Crystal	Method	Shortest bond from adsorbate Ta to surface Al [Å]	Shortest bond from adsorbate Ta to surface Ta [Å]	Longest Ta-F bond length within the adsorbate [Å]
TaF₂ on Al-terminated Al₃Ta(110)	rev-vdW-DF2	2.70	2.82	1.90